r2SCAN run on cubic CsAuBr3 in Pm-3m finished: width of the clear window above the lowest plasmon = 0.00 eV, width of the hyperbolic range of photon energy = 0.00 eV, chroma C* = 6, lightness L* = 41, redness a* = 1, yellowness b* = -6
the free ion's multiplets run on TbCuTe2 in P3m1 finished: free f ion's effective moment at 300 K = 9.7 μB
r2SCAN run on Sc2ZrN2Se in P-3m1 finished: density = 5.64 g/cm³, energy above competing phases = 88 meV/atom, states at Fermi level = 0.21 per eV per atom
r2SCAN run on LiMoN2 in P63/mmc, (0001) surface finished: work function = 3.05 eV